Computed values

DFT (r2SCAN) run on Sm4Cu5P7 in No. 121 finished: volume = 17.5 A^3/atom
DFT (r2SCAN) run on Ba3Sn2P4 in P21/c finished: calculated density = 4.55 g/cm3, formation energy ΔEcp relative to the most competing phases = -39 meV/atom, cohesive energy per atom = 3.86 eV atom⁻¹